{"formula": "single Sc atom on a suspended 1T-PtSe₂ monolayer containing a single Pt vacancy", "case": "deposited from above, final relaxed position, 47 atoms in the periodic sheet", "xc": "r2SCAN+rVV10", "highest filled level relative to the vacuum (on the atom's side) [eV]": -5.66, "lowest empty level relative to the vacuum (on the atom's side) [eV]": -5.58}
{"formula": "Ga single atom on a free-standing 1H-WSe₂ monolayer with a single O-for-Se substitution in the top Se layer", "case": "deposited from above, final relaxed position, 81 atoms in the periodic sheet", "xc": "r2SCAN+rVV10", "remark": "the spin state depends on the k-mesh", "highest filled level relative to the vacuum (on the atom's side) [eV]": -3.66, "lowest empty level relative to the vacuum (on the atom's side) [eV]": -3.58}